| compound | space group | method | piezoelectric stress coefficient e$_{33}$ maximized over crystal orientation [C/m2] | max. longitudinal piezo coefficient d [pC/N] | maximum shear piezoelectric coefficient d [pC/N] | abs(d$_{h}$) [pC/N] | maximum longitudinal piezoelectric voltage coefficient g$_{33}$* [mV m/N] | highest thickness coupling coefficient k_t² [%] |
|---|---|---|---|---|---|---|---|---|
| SrNi$_{3}$(CO$_{3}$)$_{4}$ | R32, #155 | r²SCAN+U and HSE06 | 0.48 | 7.7 | 18.2 | 0.0 | 96.0 | 1.4 |
| Eu4OBr6 | P63mc | r²SCAN+rVV10 and HSE06 | 0.17 | 4.6 | 5.3 | 0.9 | 59.7 | 0.6 |
| Y$_{3}$NiAlS$_{7}$ | P6$_{3}$, #173 | r²SCAN and HSE06 | 0.88 | 9.7 | 9.9 | 4.6 | 70.3 | 4.9 |
| AgCdAlTe$_{3}$ | Cm, #8 | r²SCAN+rVV10 and r²SCAN | 0.18 | 3.9 | 5.7 | 0.3 | 43.7 | 0.5 |
| GdCrO$_{4}$ | I4$_{1}$22, #98 | r²SCAN+U and HSE06 | 0.00 | 0.0 | 3.2 | 0.0 | 0.0 | 0.0 |
| MgCd$_{3}$S$_{4}$ | P$\bar{4}$3m, #215 | r²SCAN+rVV10 and r²SCAN | 0.39 | 7.6 | 13.1 | 0.0 | 99.6 | 2.2 |
| SnSbBS$_{4}$ | P2$_{1}$, #4 | r²SCAN+rVV10 and r²SCAN | 0.28 | 10.9 | 23.0 | 12.2 | 65.1 | 1.4 |
| KNaSnF6 | Pna21 | r2SCAN | 0.13 | 5.2 | 10.2 | 3.9 | 114 | 0.9 |
| Na$_{6}$MnTe$_{4}$ | P6$_{3}$mc, #186 | r²SCAN+rVV10 and HSE06 | 0.36 | 20.7 | 23.6 | 6.0 | 226 | 5.3 |
| BaPdTe | I4$_{1}$md, #109 | r²SCAN+rVV10 and r²SCAN | 0.42 | 6.3 | 11.7 | 0.6 | 41.0 | 1.0 |
| Ag$_{4}$TiTe$_{4}$ | I$\bar{4}$2m, #121 | r²SCAN+rVV10 and r²SCAN | 0.20 | 8.6 | 19.7 | 0.0 | 87.7 | 0.7 |
| MnTe | F-43m | r²SCAN+rVV10 and PBEsol+U | 0.03 | 1.1 | 1.9 | 0.0 | 14.1 | 0.0 |
| TiCoBi | F$\bar{4}$3m, #216 | r2SCAN | 1.98 | 19.7 | 34.1 | 0.0 | 57.5 | 6.4 |
| HfOSe | P2$_{1}$3, #198 | r2SCAN | 0.45 | 3.5 | 6.0 | 0.0 | 22.8 | 0.6 |
| Li$_{3}$CrF$_{6}$ | Pna2$_{1}$, #33 | r²SCAN+U and HSE06 | 0.17 | 1.8 | 3.9 | 1.0 | 27.9 | 0.4 |
| La3Y5O12 | P1 | r2SCAN | 0.20 | 1.2 | 1.8 | 0.6 | 9.1 | 0.1 |